Crystal; Symmetry; Functional; Net moment [μB/atom]
tetragonal Co4Ga; I4/m, No. 87; optPBE-vdW; 1.07